{"compound": "Cd₄HgSeTe₄", "space_group": "Cm, monoclinic", "method": "Stillinger-Weber (force field)", "atomic volume [Å3/atom]": 32.6}